First-principles data

DFT (PBEsol) predicts that orthorhombic Ir2Pt [No. 71] has a calculated bandgap of 0.00 eV.
DFT (r2SCAN) predicts that tetragonal Co3RuAl2 [No. 99] has a magnetic moment of 0.90 μB per atom.
DFT (PBEsol) predicts that CsKIn2Pb2 [P4mm] (+2.25% shear strain between [100] and [001]) (remark: without LO-TO splitting) has a highest phonon wavenumber at q = 0 (without LO–TO splitting) of 126 1/cm.
HSE12s predicts that tetragonal Ti2Ag [No. 139] (-0.5% uniaxial strain along [001]) has a lowest zone-center optical phonon frequency (negative if imaginary) of 130.1 1/cm.
BEEF-vdW predicts that trigonal NaAgZnS2 [No. 156] (remark: doubtful: the cell is unstable against strain in DFT) has a stiffness matrix element C11 of 43.49 GPa, a stiffness matrix element C12 of 43.66 GPa, a stiffness matrix element C13 of 14.03 GPa, a stiffness matrix element C33 of 53.42 GPa and a stiffness matrix element C44 of 10.17 GPa.
DFT (PBEsol) predicts that monoclinic K2LuGaO4 [No. 10] (on the lattice of K2LuInO4) has a calculated minimum vertical band gap of 1.942 eV.
MVS predicts that L12 Pd3Ag (-1.5% biaxial strain in the (001) plane) (remark: doubtful) has a mean magnitude of the group velocity on the Fermi surface of 2.997 10⁵ m/s.
hybrid DFT (HSE06) predicts that CuInAl3GaO8 [R3m] (-0.5% biaxial strain in the (0001) plane) has a lowest zone-center optical phonon frequency (negative if imaginary) of 110.0 1/cm.
DFT (LDA) gives TiSTe [P-6m2] (on the lattice of MoSTe) (remark: doubtful) a largest atomic spin magnetic moment of 0.000 μ_B.
PET-MAD-S 1.6 (machine-learned potential) gives orthorhombic Zr6Ag3AlIn2 [No. 65] a heat of formation of -0.21 eV per atom.
PET-OMAD-S (machine-learned potential) gives tetragonal CuAgZnGeS4 [No. 82] a heat of formation of -0.43 eV per atom.
hybrid DFT (HSE06) predicts that tetragonal MgLa2YN [No. 123] has a volume per atom of 25.7 Å3/atom.
r²SCAN+SOC gives tetragonal Mn2B [No. 140] a D(E) averaged from about 0.2 eV below to about 0.2 eV above EF of 0.780 states/eV per atom.
DFT (r2SCAN) predicts that orthorhombic MoS3 [No. 74] has a lattice constant a of 6.830 angstrom, a lattice constant b of 8.055 angstrom, a c lattice constant of 5.608 angstrom, a density of 4.136 g/cm3, an average nearest-neighbor distance of 2.237 angstrom and a mean interatomic distance between molybdenum and its 6 nearest neighbouring atoms of 2.375 angstrom.
DFT (PBEsol) predicts that orthorhombic MgB2C2 [No. 58] (+5.4% shear strain between [010] and [001]) has a static relative permittivity of 13.3.
hybrid DFT (HSE06) gives monoclinic MnCoNi10 [No. 12] a heat of formation of -0.15 eV per atom.